Q: What does r2SCAN, for the best-conducting or the mean polarisation give for tetragonal Cs$_2$Rb$_4$O (I4/mmm)?
A: The lowest plasmon energy (best-conducting or mean polarization) is 2.50 eV.

Task: estimate the r2SCAN result for the (221) surface of Li2CuSb (F-43m) (remark: may be polar).
Answer: surface energy γ 0.59 J m⁻²